Calculated properties

r²SCAN predicts that titanium-site zirconium in titanium monosilicide (space group Cmmm) (25% Zr substitution) has a density of states within about 0.4 eV of the Fermi energy of 0.510 states/eV per atom. LDA gives zirconium(IV) oxide(100) (space group P4_2/nmc) (7.2 Å thin film) an E_vac − E_VBM of 6.21 eV. LDA predicts that α-cadmium indium selenide has a cell volume per atom of 27.4 A^3/atom. PET-OMat-S (machine-learned potential) gives selenium-site chlorine in ordered MgS0.5Se0.5 (space group P-4m2) (1 out of 8) a substitution energy of 0.11 eV. GGA-PBE gives double perovskite MgLa2TiO6(010) (11.3 Å thin film) a computed direct band gap of 3.012 eV. r²SCAN predicts that ordered MoS0.5Se0.5Te (space group P3m1) has a computed largest eigenvalue gap in the neighborhood of the Fermi level of 0.269 eV and a computed gap between the highest occupied and lowest unoccupied levels of 0.269 eV. PBE+D3(BJ) gives a neutral tin monovacancy in stannite Cu2HgSnS4 (32-atom cell, μ_i = μ_i(pure element)) (remark: doubtful: it includes the strain energy of another functional's geometry) a formation energy E_f of 3.51 eV. PET-OMat-S (machine-learned potential) gives RuPtPd4Bi6 (space group R-3) a G_VRH of 24.46 GPa, a VRH-averaged elastic modulus E of 67.32 GPa, a largest normal-mode wavenumber at the simulation cell's Brillouin-zone center of 168.7 cm^-1, a mixing enthalpy with respect to R-3c PtPd2Bi3 and R-3c RuPd2Bi3 of 8.131 meV atom⁻¹, a Hill-averaged Poisson ratio of 0.376 and a polycrystalline P-wave velocity of 3.208 km s⁻¹. WC gives the (001) surface of TiSi2O6 (space group C2/c) (10.1 Å film) a vacuum work function of 6.94 eV. HSE06@PBE predicts that ordered CdSe0.5Te0.5(11-20) (space group R3m) (8.9 Å thin film) has a computed VBM–CBM gap of 2.07 eV. GGA-PBEsol gives IrPtGeSi (space group P2_1/m) a cell parameter a of 5.452 Å, a unit-cell edge length b of 3.614 Å, a lattice constant c of 6.165 Å, a density ρ of 13.34 g cm⁻³, an average nearest-neighbour interatomic distance of 2.425 Å and a β (conventional cell) of 90.60 degrees. GGA-PBE predicts that a (111) film of Ag (about 10 Å thick, with Sn for the outermost Ag) has a vacuum work function of 3.82 eV. GGA-PBE predicts that ordered Si0.5Sn0.375Ge0.125 (space group Pm) has a ΔE_f of 0.12 eV/atom. PET-OMAD-S (machine-learned potential) predicts that Cd substituting for Al (next to 6 Al and 6 Nb) in TiNbAlC (space group P-6m2) (1 in 8) has a substitution energy of 1.11 eV. GGA-PBE predicts that ordered PbSe0.2Te0.8(100) (space group C2/m) (6.6 Å thin film) has an electron affinity χ of 3.91 eV. r²SCAN gives TiNb (space group Pm-3m) (remark: doubtful: it includes the strain energy of another functional's geometry) a ΔE_mix vs. Im-3m Nb and Im-3m Ti of 34.02 meV atom⁻¹. GGA-PBEsol gives phosphorus-site sulfur in Pd3In2PCl (space group R3m) (1 out of 4) a cell parameter a of 5.715 Å, a lattice constant c of 13.81 Å, an average bond length at the dopant site (3 nearest neighbors) of 2.302 Å and a relative change in volume per atom of 0.318 %. r²SCAN predicts that a neutral Zn vacancy (site 2 of 5) in MgZn5O6 (space group Cm) (36-atom cell) (remark: doubtful: the moment doesn't fit the electron count, so bands are partly filled on this k-mesh) has a total magnetization of the cell of 1.852 μB and a largest atomic spin magnetic moment of 0.266 μB. PBE0@PBE predicts that zinc blende aluminium arsenide(110) (10.1 Å thin film) has an E_vac − E_VBM of 6.10 eV. When AlAs (F-43m) is measured, the ionisation energy is 6 eV. GGA-PBEsol gives IrCS4(010) (space group P2_1/c) (5.7 Å thin film) (remark: doubtful) a density of states within about 0.2 eV of the Fermi energy of 0.213 states/eV per atom. SevenNet-0 (machine-learned potential) predicts that BaTe2S (space group P-42_1m) has a largest normal-mode wavenumber at the simulation cell's Brillouin-zone center of 257.4 cm^-1. GGA-PBEsol gives silicon-site antimony (site 2 of 2) in ScSi2TaO8 (space group I-4m2) (1 out of 6) a total magnetization of the cell of 1 μB and a largest atomic spin magnetic moment of 0.127 μB. HSE gives the (100) surface of ZrTiO4 (space group I-4m2) (3.9 Å film) an E_vac − E_VBM of 8.22 eV. r²SCANh predicts that HgSnCO(11-20) (space group R3m) (10.9 Å thin film) has a computed direct band gap of 1.038 eV. GGA-PBE predicts that nitrogen-site oxygen (site 2 of 2) in β-trisilicon tetranitride (1 out of 16) has a cell parameter a of 7.689 Å, a lattice constant c of 2.937 Å, an average bond length at the dopant site (3 nearest neighbors) of 1.825 Å and a relative change in volume per atom of 1.109 %. SevenNet-0 (machine-learned potential) gives CuCr2S4 (space group Fd-3m) a ΔE_f of -0.67 eV/atom. GGA-PBE gives SnSi2(11-20) (space group P3m1) (film thickness: 6.2 Å, termination: H) a computed VBM–CBM gap of 1.48 eV. LDA gives a (111) film of elemental ruthenium (~13 Å thick) a cell parameter a of 2.652 Å, an average nearest-neighbour interatomic distance of 2.603 Å and a distance between the outermost atomic planes of 10.68 Å. PBE+D3(BJ) gives Ga6P3Sb2As(100) (space group C2) (18.4 Å thin film) a computed VBM–CBM gap of 0.82 eV. vdW-DF-cx predicts that a neutral ruthenium monovacancy in rutile ruthenia (24 atoms per supercell) has a density of states within about 0.4 eV of the Fermi energy of 0.555 states/eV per atom. PBE+D3(BJ) gives a sheet of aurous iodide (space group P4_2/ncm) (number of layers: 3) an orientationally averaged effective hole mass (harmonic average) of 0.391 m₀. r²SCAN gives InGaAlP3(010) (space group Imm2) (6.0 Å thin film) an electron affinity χ of 4.84 eV.